DFT results

Crystal & Space group & System & Method & Remark & Result \\
\hline
Ba$_{3}$Nb$_{2}$SnO$_{9}$ & P$\bar{3}$m1, no. 164 & - & PBEsol+DMFT & - & largest screened d-shell local moment in the paramagnetic phase 0.399 μB; largest instantaneous d-shell magnetic moment 1.502 μB; quasiparticle mass enhancement 1.415 \\
(110) Heusler HfNi$_{2}$Al surface & Fm$\bar{3}$m, no. 225 & 4.3-Å-thick slab & PBEsol & - & mean NN distance 2.457 Å; distance between the top and bottom atomic planes of the slab 2.376 Å; shortest nearest-neighbor distance 2.456 Å \\
Ta5AlSi2 & I4/mcm & - & PBEsol & - & bulk modulus B 215 GPa \\
(110) Sr$_{4}$RhAg$_{2}$ surface & C2/m, no. 12 & 4.4-Å-thick slab & r2SCAN+rVV10 & - & density of states within about 0.2 eV of the Fermi energy 0.528 states/eV per atom \\
In2Ga2PSb3 & Amm2 & neutral P-on-Ga antisite (next to 4 Sb), 32-atom cell, from the pure elements & r2SCAN & - & ΔE$_{f}$ 1.88 eV \\
WSTe & P1, no. 1 & As$_{\mathrm{Te}}$ center (site 1 of 4), on 1 of 8 sublattice sites & r2SCAN & - & calculated largest E$_{g}$ near the Fermi energy 0.640 eV; calculated electronic gap between occupied and empty levels 0.000 eV \\
AlInBi4Se8 & P2/m & - & PBEsol & - & ρ$_{calc}$ 7.363 g/cm3; mean NN distance 2.728 Å; unit-cell parameter a 7.469 Å; length of lattice vector b 3.938 Å; length of lattice vector c 12.34 Å; cell angle beta (conventional cell) 90.55 deg \\
Ta$_{3}$VPt$_{4}$ & Fmm2, no. 42 & - & r2SCAN+D3(BJ) & - & calculated band gap E$_{g}$ 0.00 eV \\
WRu$_{3}$Ge$_{4}$ & R3, no. 146 & neutral Ge$_{\mathrm{W}}$ center, pure-element reservoirs, 32-atom supercell & r2SCAN & - & ΔE$_{f}$ 1.32 eV \\
(100) Ag$_{5}$Cu$_{3}$ surface & C2/m, no. 12 & 4.5-Å-thick slab & LDA & - & WF 4.54 eV \\
Pd$_{2}$Cu$_{2}$In & C2/m, no. 12 & - & PBEsol & - & volume per atom 14.4 Å³/atom \\
Cd$_{2}$HgTe$_{3}$ & P$\bar{4}$m2, no. 115 & - & r2SCAN+rVV10 & - & calculated largest E$_{g}$ near the Fermi energy 0.496 eV; calculated electronic gap between occupied and empty levels 0.496 eV \\
NiSiSe & Pca21 & (010) surface, 11.4 Å film & BEEF-vdW & doubtful: it includes the strain energy of another functional's geometry & surface formation energy 0.53 J m-2 \\
Mg$_{3}$CuAl$_{3}$Ge$_{2}$ & P$\bar{6}$2m, no. 189 & - & r2SCAN+D3(BJ) & - & volume per atom 16.9 Å³/atom \\
AlPTe$_{2}$Se$_{2}$ & P1, no. 1 & - & PBEsol & - & Voigt–Reuss–Hill shear modulus 12.18 GPa; E$_{Hill}$ 30.62 GPa; Hill-averaged Poisson ratio 0.257; polycrystalline longitudinal sound velocity 2.844 km s⁻¹; transverse sound velocity v$_{t}$ of the polycrystalline aggregate 1.626 km s⁻¹; θ$_{D}$^el 176.5 K \\
CrPt$_{4}$Cu$_{3}$ & C2/m, no. 12 & - & PBEsol & - & unit-cell parameter a 5.448 Å; length of lattice vector b 5.448 Å; length of lattice vector c 7.706 Å \\